crystal  symmetry  case  observed  method  remark  result
Mg2Ta2O7  Fd-3m  -  -  DFT-PBEsol  -  lowest ω_opt(Γ) (< 0 if imaginary) -123.0 cm-1; average high-frequency dielectric constant 5.052; zero-frequency electronic refractive index (directional average) 2.248; linear birefringence (e-ray index minus o-ray index) 0.000
Rb2AuCl  P4/mmm, no. 123  -  -  PET-OMat-S (machine-learned potential)  -  V/N 34.6 Å³/atom
TaNbN2  P31m  -  -  HISS  doubtful  density of states N(E) averaged over approximately EF ± 0.4 eV 0.062 states/eV per atom
V2Ni3Pd  Pmm2, no. 25  -  -  SevenNet-0 (machine-learned potential)  -  heat of formation -0.23 eV atom⁻¹
zinc-blende CdS  F-43m  -  CdS (P63mc): shear modulus 15 GPa; CdS (hexagonal, P63mc): Young's modulus 42 GPa (polycrystal, 293 K), Poisson's ratio 0.38 (polycrystal, 293 K)  PET-MAD-S 1.6 (machine-learned potential)  -  arithmetic mean of the Voigt and Reuss shear moduli 14.34 GPa; E_VRH 39.87 GPa; single-crystal elastic constant C11 69.96 GPa; single-crystal elastic constant C12 55.57 GPa; single-crystal elastic constant C44 22.69 GPa; Poisson's ratio (Hill) 0.390
NbAuAl2  P4/mmm, no. 123  -  -  WC  -  density of states N(E) averaged over approximately EF ± 0.2 eV 0.379 states/eV per atom; ⟨vF⟩ 4.905 10⁵ m/s
NbMo2Si6  C222, no. 21  ε_biax = +2% in the (001) plane  -  DFT (LDA)  -  density of states N(E) averaged over approximately EF ± 0.2 eV 0.289 states/eV per atom
Ti2FeH2  I4/mmm, no. 139  -  -  DFT (LDA)  without LO-TO splitting  highest optical phonon frequency at Γ 1327 cm-1
RbNaPdC2  P3m1, no. 156  -  -  DFT-r2SCAN  doubtful  orientationally averaged effective hole mass (harmonic average) 0.764 m_e
MgIn2Se4  P-42m  -  -  DFT-HSE06  -  calculated band gap Eg 2.04 eV
La2YTi  Pmmm, no. 47  -  -  PBEsol+DMFT  -  largest long-lived d-shell local moment in the paramagnetic state 0.504 μ_B; largest instantaneous d-electron local moment 1.741 μ_B; quasiparticle mass renormalization 1.173
KHBr2  R-3m, no. 166  -  -  DFT-r2SCAN  -  static dielectric constant κ 8.1
CuPS3  P42/mnm, no. 136  under 6 GPa pressure  -  r2SCAN+D4  -  static dielectric constant κ 9.4
LaAuCu4  F-43m, no. 216  -  -  DFT-PBEsol  -  electrical resistivity at 300 K 23.1 micro-ohm cm
AgIrS2  P-3m1, no. 164  -  -  LDA (VWN)  doubtful: the gap is so narrow that the bands may be inverted  electron effective mass 0.21 m_e
Cs2CdCl3I  I4mm, no. 107  -  -  PET-MAD-S 1.6 (machine-learned potential)  -  V/N 36.9 Å³/atom
LaNiSb2  P4/nmm, no. 129  -  -  r2SCAN+SOC  -  calculated band gap Eg 0.00 eV
Sn2GePb5  Cmm2, no. 35  ε_biax = +2% in the (001) plane  -  DFT-PBEsol  -  V/N 37.6 Å³/atom
AgSn2  I4/mcm, no. 140  -  -  DFT-r2SCAN  doubtful: the k-mesh, or the interpolation on it, may be too coarse  maximum zone-centre vibrational frequency of the computational cell 154.2 cm-1
Ca2Ta2O7  Fd-3m  at 7.5 GPa  -  DFT-r2SCAN  -  lowest ω_opt(Γ) (< 0 if imaginary) 57.18 cm-1; average high-frequency dielectric constant 4.497; zero-frequency electronic refractive index (directional average) 2.120; linear birefringence (e-ray index minus o-ray index) 0.000
Al3P2As  C2/m  -  -  DFT-HSE06  -  calculated direct band gap 1.250 eV
HfV2N  P4/nmm, no. 129  -  -  DFT-r2SCAN  -  lowest ω_opt(Γ) (< 0 if imaginary) 81.40 cm-1
ordered Ge0.5Sn0.5S0.25Se0.75  Pmm2, no. 25  -  -  DFT-PBEsol  without LO-TO splitting  highest optical phonon frequency at Γ 195 cm-1
BaNi3O4  Cmmm  on the lattice of BaCu3O4  -  DFT-r2SCAN  doubtful: the run may have ended in a false, metastable or unconverged electronic or spin state; without LO-TO splitting  highest optical phonon frequency at Γ 582 cm-1